Computed values

According to HSE06, Ti2Ru7 [No. 69] (uniaxial strain ε = +1% along [001]) has a calculated electronic band gap of 0.00 eV. According to HSE06+D3(BJ), C6H8N2O2 [No. 14] (-1.2% (001) biaxial strain) has a calculated electronic band gap of 3.23 eV. According to HSE06, Si2H2Cl4 [No. 14] has a calculated electronic band gap of 5.79 eV. At the rVV10 level, MnIrCoAl [P4/nmm] (+2.4% uniaxial strain along [001]) shows a calculated electronic band gap of 0.00 eV. According to HSE06, Ag4Au5Zn [No. 10] (uniaxial strain ε = +1% along [100]) has a calculated electronic band gap of 0.00 eV. At the rSCAN level, Pd2PtCd2O8 [C2/m] shows a calculated electronic band gap of 1.28 eV. At the PBEsol level, RbSeO2F [No. 11] (-1.6% (001) biaxial strain) shows a calculated electronic band gap of 3.26 eV. According to r²SCAN, Co5Al2 [R-3m] has a calculated electronic band gap of 0.00 eV.